Computed values

breakdown of CCHCCHC already adsorbed on cobalt (0001) into CCHC* and CHC*
functional: harmonic transition-state theory on optB88-vdW//rev-vdW-DF2
remark: the same calculation in rev-vdW-DF2 missed its lab check on barriers; the barrier may be too low, as DFT didn't follow the whole path
200 °C forward rate constant, log10(k/s⁻¹): 0.6
300 °C forward rate constant, log10(k/s⁻¹): 2.9
400 °C forward rate constant, log10(k/s⁻¹): 4.5
300 °C reverse rate constant per site at unit coverages, log10(k/s⁻¹): 5.1

SiHI$_3$* → SiI$_3$* + H* on the Si-terminated CoSi$_2$(111) surface
functional: harmonic transition-state theory on RPBE//rev-vdW-DF2
remark: the saddle is mainly another motion than the bond's breaking; the reactant is unbound in this method, so this means little
200 °C forward rate constant, log10(k/s⁻¹): 8.8
300 °C forward rate constant, log10(k/s⁻¹): 9.5
400 °C forward rate constant, log10(k/s⁻¹): 10.0

H$_2$O* + F* → HF* + OH* step on the (111) surface of Cu
functional: harmonic transition-state theory on r2SCAN+rVV10//rev-vdW-DF2
remark: the same calculation in rev-vdW-DF2 missed its lab check on barriers; a lower minimum lies just before the saddle
lg(k$_f$/s⁻¹) at 200 °C, site-normalised, unit coverages: 9.7
lg(k$_f$/s⁻¹) at 300 °C, site-normalised, unit coverages: 10.2
lg(k$_f$/s⁻¹) at 400 °C, site-normalised, unit coverages: 10.6

CH$_4$* decomposition into CH$_3$* and H* on ruthenium (0001) precovered with 6.9 CH$_3$ nm⁻², slab area 1.02 × 10⁻¹⁴ cm² per cell
functional: harmonic transition-state theory on rev-vdW-DF2
remark: this method missed its lab check on clean surfaces' barriers
200 °C forward rate constant, log10(k/s⁻¹): 3.7
300 °C forward rate constant, log10(k/s⁻¹): 4.8
400 °C forward rate constant, log10(k/s⁻¹): 5.7
300 °C reverse rate constant per site at unit coverages, log10(k/s⁻¹): 8.6
log10 of the reactive sticking coefficient at 300 °C, neglecting site blocking by the layer: -6.8

splitting of surface-bound Ta(CH$_3$)$_2$Cl into surface-bound Ta(CH$_3$)Cl and CH$_3$ on the nitrogen-terminated (10$\bar{1}$1) face of the epsilon phase of TaN
functional: harmonic transition-state theory on rev-vdW-DF2
remark: this method missed its lab check on barriers
200 °C forward rate constant, log10(k/s⁻¹): 10.5
300 °C forward rate constant, log10(k/s⁻¹): 11.0
400 °C forward rate constant, log10(k/s⁻¹): 11.3
300 °C reverse rate constant per site at unit coverages, log10(k/s⁻¹): 6.9

the reaction AlH(CH3)F* → AlHF* + CH3* on Al-terminated Al3Ta(110)
functional: harmonic transition-state theory on optB88-vdW//rev-vdW-DF2
remark: the same calculation in rev-vdW-DF2 missed its lab check on barriers
200 °C forward rate constant, log10(k/s⁻¹): 3.8
300 °C forward rate constant, log10(k/s⁻¹): 5.4
400 °C forward rate constant, log10(k/s⁻¹): 6.6
300 °C reverse rate constant per site at unit coverages, log10(k/s⁻¹): 10.8
reactive sticking coefficient at 300 °C (log10): 0.0

*SiH$_3$Cl → *SiH$_2$Cl + *H over Mo(110)
functional: harmonic transition-state theory on r2SCAN+rVV10//rev-vdW-DF2
remark: the same calculation in rev-vdW-DF2 missed its lab check on barriers; it probably has a faster way to split; no saddle, as the path falls straight to the products
200 °C forward rate constant, log10(k/s⁻¹): 11.8
300 °C forward rate constant, log10(k/s⁻¹): 12.0
400 °C forward rate constant, log10(k/s⁻¹): 12.1
300 °C reverse rate constant per site at unit coverages, log10(k/s⁻¹): 7.6
reactive sticking coefficient at 300 °C (log10): 0.0

surface reaction SiIN(C(CH$_3$)(NCH$_3$))(CH$_3$)(ads) → SiN(C(CH$_3$)(NCH$_3$))(CH$_3$)(ads) + I(ads) on RhSi(011) (MnP structure, Si termination, b < a < c)
functional: harmonic transition-state theory on optB88-vdW//rev-vdW-DF2
remark: the same calculation in rev-vdW-DF2 missed its lab check on barriers
200 °C forward rate constant, log10(k/s⁻¹): 10.1
300 °C forward rate constant, log10(k/s⁻¹): 10.7
400 °C forward rate constant, log10(k/s⁻¹): 11.0
300 °C reverse rate constant per site at unit coverages, log10(k/s⁻¹): 9.6

the reaction SiCl2OCH3* → CH3O* + SiCl2* on Si-terminated NbSi2(10-12)
functional: harmonic transition-state theory on optB88-vdW//rev-vdW-DF2
remark: the same calculation in rev-vdW-DF2 missed its lab check on barriers
200 °C forward rate constant, log10(k/s⁻¹): 8.2
300 °C forward rate constant, log10(k/s⁻¹): 9.0
400 °C forward rate constant, log10(k/s⁻¹): 9.7
300 °C reverse rate constant per site at unit coverages, log10(k/s⁻¹): 9.8

RhCl(CO)$_2$* → Rh(CO)$_2$* + Cl* on Rh(111) precovered with 23.8 B/nm², slab area 1.01 × 10⁻¹⁴ cm² per cell
functional: harmonic transition-state theory on r2SCAN+rVV10//rev-vdW-DF2
remark: the same calculation in rev-vdW-DF2 missed its lab check on clean surfaces' barriers; the surface itself rearranges; an adsorbed state may be short-lived; it may split as it lands; the layer has a lower arrangement that the search missed; the barrier may be too high, as the path starts above the reactants' lowest state; the saddle has no imaginary mode on a rigid slab; the layer rearranges into a lower form than its reference; the slab's lower magnetic state isn't used; may be too fast, as any rise to the separated fragments isn't counted
200 °C forward rate constant, log10(k/s⁻¹): 7.7
300 °C forward rate constant, log10(k/s⁻¹): 8.6
400 °C forward rate constant, log10(k/s⁻¹): 9.1

*Ta(CH$_3$O)$_2$ → *Ta(CH$_3$O) + *CH$_3$O on the Si-terminated (10$\bar{1}$2) facet of TaSi$_2$
functional: harmonic transition-state theory on r2SCAN+rVV10//rev-vdW-DF2
remark: the same calculation in rev-vdW-DF2 missed its lab check on barriers
200 °C forward rate constant, log10(k/s⁻¹): 11.3
300 °C forward rate constant, log10(k/s⁻¹): 11.5
400 °C forward rate constant, log10(k/s⁻¹): 11.7
300 °C reverse rate constant per site at unit coverages, log10(k/s⁻¹): 9.5

IrF$_5$* → IrF$_4$* + F* step on the Si-terminated IrSi(011) slab (axes b < a < c)
functional: harmonic transition-state theory on r2SCAN+rVV10//rev-vdW-DF2
remark: the same calculation in rev-vdW-DF2 missed its lab check on barriers
200 °C forward rate constant, log10(k/s⁻¹): 11.3
300 °C forward rate constant, log10(k/s⁻¹): 11.6
400 °C forward rate constant, log10(k/s⁻¹): 11.8
300 °C reverse rate constant per site at unit coverages, log10(k/s⁻¹): -7.0

F transfer from adsorbed SiH$_3$F to the Si/Ti-terminated C54-TiSi$_2$(131) surface (unit cell with a < b < c) to give SiH$_3$* and F*
functional: harmonic transition-state theory on r2SCAN+rVV10//rev-vdW-DF2
remark: the same calculation in rev-vdW-DF2 missed its lab check on barriers
200 °C forward rate constant, log10(k/s⁻¹): 9.6
300 °C forward rate constant, log10(k/s⁻¹): 10.1
400 °C forward rate constant, log10(k/s⁻¹): 10.4
300 °C reverse rate constant per site at unit coverages, log10(k/s⁻¹): 0.2
reactive sticking coefficient at 300 °C (log10): 0.0

reaction Ni(Me-amd)2* → Ni(CH3NC(CH3)NCH2)(Me-amd)* + H* on Ni/Si-terminated NiSi(111), Me-amd: N,N'-dimethylacetamidinate
functional: harmonic transition-state theory on optB88-vdW//rev-vdW-DF2
remark: the same calculation in rev-vdW-DF2 missed its lab check on barriers
200 °C forward rate constant, log10(k/s⁻¹): -1.4
300 °C forward rate constant, log10(k/s⁻¹): 1.0
400 °C forward rate constant, log10(k/s⁻¹): 2.7
300 °C reverse rate constant per site at unit coverages, log10(k/s⁻¹): -8.8
reactive sticking coefficient at 300 °C (log10): 0.0

elementary step CoH(PF$_3$)$_4$* + H* → Co(PF$_3$)$_4$* + H$_2$* on Al/Co-terminated CoAl(110)
functional: harmonic transition-state theory on r2SCAN+rVV10//rev-vdW-DF2
remark: the same calculation in rev-vdW-DF2 missed its lab check on barriers; only an estimate, as no saddle converged; the slab's lower magnetic state isn't used
lg(k$_f$/s⁻¹) at 200 °C, site-normalised, unit coverages: 5.0
lg(k$_f$/s⁻¹) at 300 °C, site-normalised, unit coverages: 6.3
lg(k$_f$/s⁻¹) at 400 °C, site-normalised, unit coverages: 7.3
300 °C reverse rate constant per site at unit coverages, log10(k/s⁻¹): 0.3

formation of CH$_3$CH(CH$_3$)CH$_3$* and ScBr$_2$* from Sc(CH$_3$CH(CH$_2$)CH$_3$)Br$_2$* and H* on the Al/Sc-terminated (111) facet of Al$_3$Sc
functional: harmonic transition-state theory on r2SCAN+rVV10//rev-vdW-DF2
remark: the same calculation in rev-vdW-DF2 missed its lab check on barriers; the saddle is only one stage's, and another may be higher; DFT didn't follow the whole path
lg(k$_f$/s⁻¹) at 200 °C, site-normalised, unit coverages: 4.8
lg(k$_f$/s⁻¹) at 300 °C, site-normalised, unit coverages: 6.3
lg(k$_f$/s⁻¹) at 400 °C, site-normalised, unit coverages: 7.3
300 °C reverse rate constant per site at unit coverages, log10(k/s⁻¹): 7.1